First-principles data

Ca3SeTe2 (space group #164)
functional: PBE0
calculated smallest direct gap: 3.966 eV

CaSO4 (space group #141)
functional: PBEsol+D3
calculated smallest direct gap: 5.938 eV

CN (space group #58), biaxial ε_∥ = -0.5%, (010) plane
functional: DD-r²SCANH
calculated smallest direct gap: 6.569 eV

GeSi2 (space group #12)
functional: evGW0@r²SCAN
calculated smallest direct gap: 1.571 eV

YScGaN3 (space group #156), under uniaxial strain of +1% in the [1-100] direction
functional: TASK
calculated smallest direct gap: 2.676 eV

Ag2ZnSiSe4 (space group #82)
functional: HISS+SOC
calculated smallest direct gap: 2.359 eV

CdSbO2F (space group P21/m)
functional: HSE06 hybrid DFT
calculated smallest direct gap: 3.278 eV

Cs2NaInH6 (space group #225)
functional: DFT-LDA
calculated smallest direct gap: 1.562 eV

hexagonal ZnSe, at p = 4 GPa
functional: DFT (PBEsol)
calculated smallest direct gap: 1.496 eV
experiment: ZnSe (wurtzite, P63mc) at ambient pressure: band gap 2.83 eV (300 K, direct)

BaMg5P4 (space group #164), under uniaxial strain of +2.25% in the [1-100] direction
functional: HSE06 hybrid DFT
calculated smallest direct gap: 2.181 eV

Zn2CdHgS3Se (space group #38), (100) plane strained biaxially by +2.25%, remaining dimensions unchanged
functional: HSE06 hybrid DFT
calculated smallest direct gap: 1.358 eV
energy relative to the unstrained cell: 10.54 meV/atom
mean in-plane stress, positive in tension: 3.046 GPa

ZrRu2Si (space group Fm-3m), at 3 GPa
functional: EV93
calculated smallest direct gap: 0.416 eV